crystal & space group & theory & remark & highest-frequency Γ mode without LO–TO splitting [cm-1] \\
\hline
rhombohedral SnU & R-3m, no. 166 & GGA-PBEsol & without LO-TO splitting & 152 \\